Computed values

When TaWSe2Te2 in P3m1 is calculated with rev-vdW-DF2, the electronic density of states near the Fermi level (within about 0.4 eV) is 0.430 states/eV per atom.
When Zr3MoHf2Ta2C4N4 in C2/m is calculated with PBEsol, the electronic density of states near the Fermi level (within about 0.4 eV) is 0.315 states/eV per atom and the frequency of the highest optical mode at Γ in the computed cell is 663.4 cm^-1.
We ran r2SCAN+SOC on V_Nb^0 (site 1 of 3) in Ta2Nb5 in I4/mmm (35-atom cell) and found that its electronic density of states near the Fermi level (within about 0.4 eV) is 1.315 states/eV per atom.
When V_Zr^0 in ZrNbTe4 in P-3m1 (24-atom cell) is calculated with HISS, the electronic density of states near the Fermi level (within about 0.4 eV) is 0.524 states/eV per atom.
We ran MS-PBEl on V_Cu^0 in cubic KCuF3 (40-atom cell) and found that its electronic density of states near the Fermi level (within about 0.4 eV) is 0.306 states/eV per atom.
When W substituting for Nb in NbRh in P4/mmm (6.25% W) is calculated with PBEsol, the electronic density of states near the Fermi level (within about 0.4 eV) is 0.809 states/eV per atom.
When Ti2GeN in P63/mmc is calculated with MN15-L, the electronic density of states near the Fermi level (within about 0.4 eV) is 0.473 states/eV per atom.
We ran HSEsol on Zn_Pd in Ca4PdAg in P4/mcc (1 in 4) and found that its electronic density of states near the Fermi level (within about 0.4 eV) is 0.577 states/eV per atom.